Computed values

m-HfO2, yttrium-on-hafnium substitution next to a tungsten-on-hafnium substitution (YHf–WHf), charge -1, spin 1, about C1 symmetry, nucleus: W with 7 O at 1.99 to 2.19 Å, part of the defect and with the most spin by PBEsol on HSE06 geometries (remark: transition-metal guests' couplings missed their lab check; the orbital term is left out, and may be large; the isotropic part lacks core polarization) => anisotropic ¹⁸³W hyperfine coupling constant b (A∥ = a + 2b) 9.93 MHz